{"formula": "freestanding GeO2 thin film with (001) surfaces and 3 cation layers derived from the orthorhombic α-PbO2-type structure (Pbcn)", "case": "bare slab, Miller indices for a 4.3 × 5.3 × 4.8 Å cell", "xc": "PBEsol on r2SCAN+rVV10 geometries", "remark": "not checked against measurements", "bulk energy of the corresponding polymorph with respect to rutile (P42/mnm) [meV per cation]": 98.0}
{"formula": "unsupported 2-cation-layer slab model of the brookite TiO2 (010) surface", "case": "bare slab, Miller indices for a 9.2 × 5.4 × 5.1 Å cell", "xc": "one-shot HSE06 on r2SCAN+rVV10 orbitals and geometries", "remark": "not checked against measurements; these methods wrongly put other TiO2 phases below rutile", "bulk energy of the corresponding polymorph with respect to rutile (P42/mnm) [meV per cation]": -42.7}